First-principles data

compound	space group	case	method	remark	isotropic hyperfine parameter a for ²⁷Al [MHz]	b(²⁷Al) = (A∥ − A_iso)/2 [MHz]
w-aluminium nitride	-	cadmium replacing aluminum (Cd(Al)), charge +1, spin 1, about C1 symmetry, nucleus: Al with 4 N at 1.87 to 1.89 Å, 1.89 Å from the atom with the most spin, the lower in isotropic coupling's size of 2 such	r2SCAN on HSE06 geometries	the isotropic part lacks core polarization	-10.4	0.23
α-aluminium oxide	R-3c	rhodium replacing aluminum (Rh(Al)), charge -3, spin 1/2, about C1 symmetry, nucleus: Al with 6 O at 1.77 to 2.04 Å, 3.02 Å from the atom with the most spin	DD-PBE0 on HSE06 geometries	this charge is never the stable one; the isotropic part lacks core polarization	5.94	0.79